Q: What does HISS give for intermetallic CoPtAl2 (P2_1, monoclinic)?
A: The calculated band gap is 0.00 eV.

Q: What does r2SCAN+D4 give for nitronium nitrate (N2O5) (P63/mmc) (at 1 GPa)?
A: The calculated band gap is 1.53 eV.